Within r2SCAN, a (110) slab of calcium tin oxide CaSn2O4 (space group Imma) (terminated by half a layer of Sn, with O beneath, from the bulk band edges) is found to have an ionisation energy of 4.33 eV. A (001) slab of beta-barium tetraborate (terminated by BaB2O3 (out of BaB4O3), with 2 B (out of BaB4O3), 4 O, 4 O, BaB4O3 and BaB4O3 beneath, from the bulk band edges) was studied in HSE06, where its ionisation energy equals 6.41 eV. A (010) slab of gallium vanadium oxide GaV3O8 (space group Cm) (GaV3O8-terminated, with GaV3O8 beneath, from the bulk band edges) was studied in r²SCAN+U, where its ionisation energy equals 5.68 eV. Within HSE06, a (10-10) slab of Ba3C3CoN3 (space group P6_3/m) (N-terminated, with Ba beneath, from the bulk band edges) is found to have an ionisation energy of 2.00 eV. Within r2SCAN, a (10-1) slab of scandium vanadium oxide ScV3O9 (space group C2/c) (terminated by half a layer of O, with VO, O and O beneath, from the bulk band edges) is found to have an ionisation energy of 9.43 eV. A (10-10) slab of strontium magnesium tantalate (space group P-3m1) (terminated by half a layer of SrMgO, with 2 O beneath, from the bulk band edges) was studied in HSE06, where its ionisation energy equals 5.83 eV. Within HSE06, a (101) slab of Hf2N2O (space group I4/mmm) (N-terminated, with Hf beneath, from the bulk band edges) is found to have an ionisation energy of 5.64 eV. Within r²SCAN+U, a (110) slab of FeO6SbSr2 (space group I4/m) (O-terminated, with FeSbO2 beneath, from the bulk band edges) is found to have an ionisation energy of 6.15 eV.